Calculated properties

Q: What does HSE06 ΔSCF on r²SCAN+rVV10 geometries give for an F atom (bonded to S, and to Hf of the surface) of intact adsorbed SF6 on bare monoclinic HfO2(-111) (coverage 0.76 per nm²) (remark: not checked against measurements; less sure, as electrons probably drifted into a level that the hole pulls down)?
A: The F 1s core-electron binding energy shift (ΔCEBE) relative to F bound to S in an isolated SF6 molecule is -0.68 eV.

Task: estimate the PBEsol ΔSCF on r²SCAN+rVV10 geometries result for an F atom (in F4Mo; bonded to Mo, and to Al of the surface) of reacted MoF6 (split into F4Mo (on Al and O) and 2 × F (on Al)) on bare alpha-Al2O3 (0001) (adsorption density 0.73 nm⁻²) (remark: not checked against measurements; other products may be lower).
Answer: F 1s core-electron binding energy shift (ΔCEBE) relative to F bound to Mo in an isolated MoF6 molecule -2.06 eV

Q: What does HSE06 ΔSCF on r²SCAN geometries give for a carbon substitutional on silicon adjacent to a fluorine substitutional on oxygen in alpha-quartz SiO2 (charge +1, atom: F with 1 Si at 1.60 Å, part of the defect) (remark: such values missed their lab check, which had only other elements)?
A: The ΔEB(F 1s) relative to F_O (q = +1) is -2.80 eV.

Q: What does HSE06 ΔSCF on r²SCAN+rVV10 geometries give for an F atom (bonded to B; one of 2 alike) of intact adsorbed BF3 on bare a-InGaZnO4 surface (adsorption density 0.86 nm⁻²) (remark: not checked against measurements; one small patch, and a learned potential made the glass)?
A: The F 1s core-electron binding energy shift (ΔCEBE) relative to F bound to B in an isolated BF3 molecule is -3.08 eV.

Q: What does PBEsol ΔSCF on r²SCAN+rVV10 geometries give for an F atom (bonded to Hf, and to Mo of the surface; one of 2 alike) of intact adsorbed HfF4 on Mo(110)-(2×1)-O (θ = 1/2, 3-fold hollow sites) (adsorption density 0.89 nm⁻²) (remark: not checked against measurements)?
A: The F 1s XPS chemical shift referenced to F bonded to Hf in the free HfF4 molecule after addition of the adsorbate-free surface's work function is -2.91 eV.

Task: estimate the r²SCAN ΔSCF on r²SCAN+rVV10 geometries result for an F atom (in F3S; bonded to S; F-S 1.63 Å; one of 2 alike) of reacted SF4 (split into F3S (on Ru) and F (on Ru)) on bare Ru(0001) surface (adsorption density 0.99 nm⁻²) (remark: not checked against measurements; other products may be lower).
Answer: F 1s XPS chemical shift (work function of the adsorbate-free surface added) from the average of the chemically distinct F atoms bonded to S in gas-phase SF4 -4.16 eV, initial-state part of the F 1s shift (relative to F bonded to S in gaseous SF4, the mean over its unlike such atoms, after adding the adsorbate-free surface's work function) -0.64 eV and final-state (screening) part of the F 1s shift (relative to F bonded to S in gaseous SF4, the mean over its unlike such atoms, after adding the adsorbate-free surface's work function) -3.52 eV

Q: What does HSE06 ΔSCF on r²SCAN+rVV10 geometries give for an F atom (bonded to Si of the surface; F-surface Si 1.64 Å) of reacted F2 (split into 2 × F (on Si)) on Cl/Si(100)-(2×1) (1 ML, one Cl per dimer atom) (adsorption density 0.85 nm⁻²) (remark: not checked against measurements; other products may be lower)?
A: The F 1s core-level shift (CLS) from F bonded to F in the free F2 molecule is -5.00 eV.

Q: What does PBEsol ΔSCF on r²SCAN+rVV10 geometries give for an F atom (in a molecule with no bond to the surface; bonded to Cl; F-Cl 1.66 Å) of intact adsorbed ClF3 on Ir(111) surface with a 1/4 ML (2×2) oxygen overlayer in fcc hollow sites (adsorption density 0.98 nm⁻²) (remark: not checked against measurements; partly dissociated, with a bond stretched by over 18%; at best metastable, as a reacted form is lower; a charge-transfer final state, so the main line may lie higher)?
A: The F 1s XPS chemical shift from F in the 1.71 Å F–Cl bond of gas-phase ClF3 (work function of the adsorbate-free surface added) is -2.79 eV.

Task: estimate the r²SCAN ΔSCF on r²SCAN+rVV10 geometries result for an F atom (in C4F5; bonded to C; F-C 1.37 Å; one of 3 alike) of reacted hexafluorobutadiene (split into C4F5 (on N) and F (on Si)) on amorphous Si3N4 with areal densities of 4.3 × 10¹⁴ NH2/cm² and 4.3 × 10¹⁴ NH/cm² (adsorption density 0.86 nm⁻²) (remark: not checked against measurements; one small patch, and a learned potential made the glass; the surface is metastable, as it has a lower form; other products may be lower; less sure, as electrons probably drifted into a level that the hole pulls down).
Answer: F 1s CLS (ref. F bonded to C in C4F6 gas, heavy-neighbour distance 1.35 Å) -2.74 eV and final-state (screening) part of the F 1s shift (relative to F bonded to C in gaseous C4F6, 1.35 Å from its heavy neighbour) -1.34 eV